Computed values

When ZnBeS₂ in #26 is calculated with r2SCAN meta-GGA, the energy of formation is -1.08 eV per atom.